Calculated properties

Crystal	Symmetry	Method	Debye temperature from elastic constants [K]
Ag1 Sc1 Se2	P$\bar{4}$2$_{1}$m	PBEsol	272.2
CsMg4SbBi2	P4/mmm	PBEsol	179.8
Cd2 Mg1 S3	Immm	r²SCAN	363.8
RbCs4F5	C2/m	HSE06	172.9
In1 Na5 O4	C2/m	PBEsol	370.4
Cs4 F1 H3	I4/mmm	PBEsol	155.4
O6 Sn2 Zr1	P$\bar{3}$1m	HSE06	580.0
TeSO6	R-3	LDA	794.1